{"compound": "reduced-density amorphous InGaZnO₄ (ρ = 4.75 g cm⁻³)", "system": "O atom (bonded to 1 In, 1 Ga and 1 Zn; 2.97 Å from the defect) at an O vacancy (charge 0; the missing O was bonded to 1 In and 2 Ga; nearest metals In at 1.6 Å, Ga at 1.6 Å, Ga at 2.5 Å, Ga at 3.3 Å and Ga at 3.6 Å)", "method": "r2SCAN", "remark": "such values missed their lab check; a learned potential made the glass; includes a lasting rearrangement of the glass", "C_Q(¹⁷O) [MHz]": 4.83, "asymmetry parameter η of the electric field gradient tensor": 0.74}